Simulation summary

r2SCAN run on Pt5Al (P4/mmm) finished: volume = 15 Å³ per atom
PET-OMat-S (machine-learned potential) run on BaSrCdAs2 (Cmc2_1), -3% biaxial strain parallel to (001) finished: lowest optical phonon at the zone centre (negative if imaginary) = 59.18 cm⁻¹
r2SCAN run on TiTa (P4/mmm) finished: density of states within about 0.2 eV of the Fermi level = 1.962 states/eV per atom, mean Fermi velocity = 3.788 10⁵ m/s
r2SCAN run on CaAg3Si2 (Cmmm) finished: density = 6.224 g/cm³, mean distance to the nearest neighbour = 2.746 Å, lattice constant a = 5.294 Å, lattice constant b = 9.603 Å, lattice constant c = 4.406 Å, mean distance from the Si site to its 8 nearest neighbours = 2.680 Å